First-principles data

second transition state in the aqueous cleavage of the Si-C bond of Si(OSiH3)(OH)2-CH3 (a cluster model of a low-k organosilicate) by water, 3 further explicit waters, in pure water, associative path; at this point: 2 H transfers | B3LYP-D4/C-PCM | Si-C distance (bond to the leaving group): 1.881 Å | magnitude of the imaginary frequency: 528 cm-1
transition state for the gas-phase silylation reaction SiCl(CH₃)₃ + SiH₄ → CH₃SiCl(CH₃)SiH₃ + CH₄, on the singlet potential energy surface | ωB97X-D3(BJ) | Si-C distance (breaking bond): 2.16 Å | Si-C Mayer bond order (breaking bond): 0.64 | H-Si distance (breaking bond): 1.79 Å | H-Si Mayer bond order (breaking bond): 0.34 | Si-Si distance (forming bond): 2.58 Å | Si-Si Mayer bond order (forming bond): 0.51
gaseous SiMe3(NiPr2), name: (diisopropylamino)trimethylsilane | ωB97X-D3(BJ) | Si-C distance (center to ligand): 1.878 Å | Si-N distance: 1.734 Å | smallest C-Si-C angle: 107 degrees | largest C-Si-C angle: 108 degrees | smallest C-Si-N angle: 109 degrees | largest C-Si-N angle: 113 degrees
gas-phase proton-transfer reaction SiH(CH₃)₃ + N₂H₄ → SiH(CH₃)₂(NHNH₂) + CH₄ | ωB97X-D3(BJ) | Si-C distance (reacting bond in the first reactant): 1.87 Å | Si-C Mayer bond order (reacting bond in the first reactant): 1.11 | Hirshfeld charge on the Si in the first reactant: 0.36 e | H-N distance (reacting bond in the second reactant): 1.02 Å | H-N Mayer bond order (reacting bond in the second reactant): 0.99
first transition state in the aqueous cleavage of the Si-C bond of Si(OSiH3)(OH)2-CH3 (a cluster model of a low-k organosilicate) by HF2⁻, 3 further explicit waters, etchant at 1 mol/L, associative path; at this point: Si-F forms and H transfer | B3LYP-D4/C-PCM | Si-C distance (bond to the leaving group): 1.844 Å | magnitude of the imaginary frequency: 162 cm-1 | Si-F distance (forming bond): 2.432 Å | angle between the forming bond and the bond to the leaving group: 89 degrees
Ga(CH₃)₃ + SiH₂I₂ → Ga(CH₃)₂I + SiH₂ICH₃ ligand-exchange transition state in the gas phase, on the singlet potential energy surface | ωB97X-D3(BJ) | Si-C distance (forming bond): 2.03 Å | Si-C Mayer bond order (forming bond): 0.86
ligand redistribution SiCl(CH₃)₃(g) + Zn(C₂H₅)₂(g) → SiCl(CH₂CH₃)(CH₃)₂(g) + Zn(C₂H₅)(CH₃)(g) | ωB97X-D3(BJ) | Si-C distance (new bond in the first product): 1.87 Å | Si-C Mayer bond order (new bond in the first product): 1.09 | Hirshfeld charge on the Si in the first product: 0.39 e | Zn-C distance (new bond in the second product): 1.94 Å | Zn-C Mayer bond order (new bond in the second product): 1.01 | Hirshfeld charge on the Zn in the second product: 0.48 e
gaseous Si(nPr)Cl2⁻, singlet, anion of: dichloro(propyl)silicon | ωB97X-D3(BJ) | Si-C distance (center to ligand): 1.929 Å | Si-Cl distance (center to ligand): 2.218 Å | C-Si-Cl angle: 97 degrees | Cl-Si-Cl angle: 98 degrees
gaseous Si(vinyl)F2⁺, singlet, cation of: difluoro(vinyl)silicon | ωB97X-D3(BJ) | Si-C distance (center to ligand): 1.774 Å | Si-F distance (center to ligand): 1.540 Å | smallest C-Si-F angle: 122 degrees | largest C-Si-F angle: 124 degrees | F-Si-F angle: 114 degrees
Ga(C₂H₅)₃ + SiH₂Cl₂ → Ga(C₂H₅)₂Cl + SiH₂ClCH₂CH₃ ligand-exchange transition state in the gas phase, on the singlet potential energy surface | ωB97X-D3(BJ) | Si-C distance (forming bond): 2.10 Å | Si-C Mayer bond order (forming bond): 0.70
SiH(CH₃)₃ + AlH₃ → SiH₂(CH₃)₂ + AlH₂(CH₃) ligand-exchange transition state in the gas phase, on the singlet potential energy surface | ωB97X-D3(BJ) | Si-C distance (breaking bond): 2.35 Å | Si-C Mayer bond order (breaking bond): 0.47 | Al-H distance (breaking bond): 1.65 Å | Al-H Mayer bond order (breaking bond): 0.48 | Si-H distance (forming bond): 1.70 Å | Si-H Mayer bond order (forming bond): 0.40
saddle point of the gas-phase Al(CH₃)₃ + Si(OCH₃)(OSiH₃)₃ → Al(CH₃O)(CH₃)₂ + Si(CH₃)(OSiH₃)₃ reaction, singlet path; second reactant: a molecular model of a methoxy group; surface modeled: silica | ωB97X-D3(BJ) | Si-C distance (forming bond): 2.04 Å | Si-C Mayer bond order (forming bond): 0.82